Calculated properties

According to transition-state theory on HSE06-D3(BJ)//r2SCAN+rVV10, the reaction SnH4(g) + H* → SnH3* + H2(g) (exchange with a surface group; the molecule's Sn atom gives one of its own H atoms to the leaving group, and takes the surface's) at a surface Si atom at a step's edge on H-covered Si(001)-2×1 with unrebonded SB steps (4.73 nm² cell) (remark: not checked against measurements) has a log10 of the rate constant of crossing the barrier in s⁻¹ (from the adsorbed state, 800 °C) of 3.9.
According to transition-state theory on rev-vdW-DF2//r2SCAN+rVV10, the etch step (*O)3SiF + HF(g) + H2O(g) → (*O)2SiF2 + *OH + H2O(g) (HF breaking the Si-O back bond, with H2O as the proton's relay) on amorphous SiO2 with 4.1 F per nm² (at the Si that starts bonded to F at 1.56, O at 1.61, O at 1.62 and O at 1.64 Å, whose 1.64 Å bond breaks, 1.45 nm² cell) (remark: r2SCAN+rVV10 missed its lab check on barriers; one patch of a glass that a learned potential made; one site of one small amorphous model; the surface is metastable, as it has a lower form) has a log10 of the rate constant of crossing the barrier in s⁻¹ (from the adsorbed state, 25 °C) of -1.5, a log10 of the rate constant of crossing the barrier in s⁻¹ (from the adsorbed state, 250 °C) of 4.0 and a log10 of the rate constant of crossing the barrier in s⁻¹ (from the adsorbed state, 600 °C) of 6.8.
According to transition-state theory on rev-vdW-DF2//r2SCAN+rVV10, the reaction SnH2* → SnH* + H* (decomposition of an adsorbed fragment; the group's H moves to a surface Ge atom that is bonded to its site) bridging neighbouring atoms of two dimers in one row (Si and Si) on otherwise clean Si0.5Ge0.5(001)-2×1, strained to the lattice of Si (−2.0%) (2.36 nm² cell) (remark: r2SCAN+rVV10 missed its lab check on barriers; a state with two lone dangling bonds may have a lower, spin-polarized form; one random arrangement of the alloy) has a log10 of the rate constant of crossing the barrier in s⁻¹ (400 °C) of 9.1, a log10 of the rate constant of crossing the barrier in s⁻¹ (600 °C) of 10.0, a log10 of the rate constant of crossing the barrier in s⁻¹ (800 °C) of 10.5 and a log10 of the rate constant of crossing the barrier in s⁻¹ (1000 °C) of 10.8.
According to transition-state theory on HSE06-D3(BJ)//r2SCAN+rVV10 with a ωB97M-V cluster correction, the reaction N-H* + N-Ti(NMe2)3* → (N)2Ti(NMe2)2* + HNMe2 (later ligand exchange; following N-H* + Ti(NMe2)4 → N-Ti(NMe2)3* + HNMe2; the grafted Ti is bonded to one NH of the surface) on β-Si3N4(0001) functionalized with 6.0 NH2 and 6.0 NH per square nanometer (computational cell spanning 1.50 nm^2) (remark: r2SCAN+rVV10 missed its lab check on barriers; may be largely strain) has a log10 of the rate constant of crossing the barrier in s⁻¹ (100 °C) of -3.2, a log10 of the rate constant of crossing the barrier in s⁻¹ (200 °C) of 0.2, a log10 of the rate constant of crossing the barrier in s⁻¹ (300 °C) of 2.4 and a log10 of the rate constant of crossing the barrier in s⁻¹ (400 °C) of 3.9.
At the transition-state theory on rev-vdW-DF2//r2SCAN+rVV10 level, the reaction C2H2(g) → C2H2* (addition to dangling bonds; one C atom bonds to each site) at the two atoms of one dimer (bare Ge and bare Ge) on otherwise Cl-covered Ge(001)-2×1 (2.56 nm² cell) (remark: r2SCAN+rVV10 missed its lab check on barriers) shows a log10 of the rate constant of crossing the barrier in s⁻¹ (from the adsorbed state, 300 °C) of 9.8, a log10 of the rate constant of crossing the barrier in s⁻¹ (from the adsorbed state, 400 °C) of 10.1 and a log10 of the rate constant of crossing the barrier in s⁻¹ (from the adsorbed state, 500 °C) of 10.4.
According to transition-state theory on ωB97M-V//r2SCAN+rVV10, the reaction O-H* + Si(OEt)4 → O-Si(OEt)3* + EtOH (first ligand exchange) on hydroxylated α-Al2O3(0001), with 15.3 bridging OH per nm² (1.37 nm² cell) (remark: r2SCAN+rVV10 missed its lab check on barriers; a lower path may exist) has a log10 of the rate constant of crossing the barrier in s⁻¹ (from the adsorbed state, 100 °C) of 1.0, a log10 of the rate constant of crossing the barrier in s⁻¹ (from the adsorbed state, 200 °C) of 3.5, a log10 of the rate constant of crossing the barrier in s⁻¹ (from the adsorbed state, 300 °C) of 5.1 and a log10 of the rate constant of crossing the barrier in s⁻¹ (from the adsorbed state, 400 °C) of 6.3.